DFT results

AgAl7Ca2 (space group P-4m2), on the lattice of La2AgAl7; r²SCAN; mean distance to the nearest neighbour: 2.741 Å; mean distance from the Ca site to its 16 nearest neighbours: 3.432 Å